Simulation summary

Within r²SCAN, a Zn atom (bonded to 4 O at 1.94 to 2.04 Å) (the higher in coupling of 2 such) in amorphous In-Zn oxide (In:Zn = 1:5) (defect-free, quenched sample 3) (remark: such values missed their lab check; a learned potential made the glass) is found to have a quadrupole coupling C_Q of ⁶⁷Zn of 23.7 MHz and a field-gradient asymmetry η of 0.04.
Within LAK on r²SCAN geometries, a Zn atom (bonded to 3 O and 1 H; to 4 O without the defect; 1.84 Å from the defect) at an O vacancy holding one H (charge +1; as H on metal; the missing O was bonded to 1 Ga and 3 Zn; nearest metals Ga at 1.8 Å, Zn at 2.3 Å, Zn at 2.4 Å, Zn at 2.5 Å and Zn at 3.6 Å) in amorphous GaZnO_x (Ga/Zn = 1/2) (remark: such values missed their lab check; a learned potential made the glass; the sign means little, as η is near 1) is found to have a quadrupole coupling C_Q of ⁶⁷Zn of -26.2 MHz.
Within r²SCAN, a Zn atom (bonded to 4 O; 3.43 Å from the defect) at an O vacancy holding one H (charge -1; as H on metal; the missing O was bonded to 1 Ga and 3 Zn; nearest metals Zn at 1.6 Å, Zn at 2.2 Å, Zn at 2.2 Å, Ga at 2.3 Å and Zn at 3.3 Å) in amorphous GaZnO_x (Ga/Zn = 1/5) (remark: such values missed their lab check; a learned potential made the glass; it may ionize in a larger cell; metals trap two of the electrons, and in HSE06 such forms are almost never as stable as charge +1) is found to have a quadrupole coupling C_Q of ⁶⁷Zn of 9.7 MHz and a field-gradient asymmetry η of 0.30.
Within r²SCAN, a Zn atom (bonded to 4 O; 2.92 Å from the defect) at an O vacancy (charge +2; the missing O was bonded to 1 Ga and 3 Zn; nearest metals Ga at 2.1 Å, Zn at 2.7 Å, Zn at 2.8 Å, Zn at 2.9 Å and Ga at 3.2 Å) in amorphous GaZnO_x (Ga/Zn = 1/1) (remark: such values missed their lab check; a learned potential made the glass; includes a lasting rearrangement of the glass; the sign means little, as η is near 1) is found to have a quadrupole coupling C_Q of ⁶⁷Zn of 19.7 MHz and a field-gradient asymmetry η of 0.95.
A Zn atom (bonded to 4 O; 2.81 Å from the defect) at an O vacancy (charge +2; the missing O was bonded to 1 In and 3 Zn; nearest metals Zn at 2.1 Å, Zn at 2.1 Å, In at 2.5 Å, Zn at 2.8 Å and In at 3.3 Å) in amorphous In-Zn oxide (In:Zn = 1:3) was studied in r²SCAN (remark: such values missed their lab check; a learned potential made the glass), where its quadrupole coupling C_Q of ⁶⁷Zn equals 32.8 MHz and its field-gradient asymmetry η equals 0.76.